SiO2 α-cristobalite (101) with 4.9 Q3 silanols per nm², subsequently modified by adding 1.2 HCl per nm², recoil ejection of H2O from the surface, individual trajectory after a 7.274 eV surface-normal kick toward the vacuum on H2O as a whole, linked to the slab by 1 O–Si bond, its O located 1.40 Å below the uppermost atom, 1.63 nm² cell at 0 K by r2SCAN molecular dynamics (remark: may be off, as the trajectory didn't conserve energy well) -> rise of the H2O (at 6.38 fs) 0.53 Å, rise of the H2O (at 13.99 fs) 1.01 Å, rise of the H2O (at 24.44 fs) 1.50 Å, rise of the H2O (at 39.95 fs) 2.04 Å, rise of the H2O (at 56.24 fs) 2.50 Å, rise of the H2O (at 76.67 fs) 3.01 Å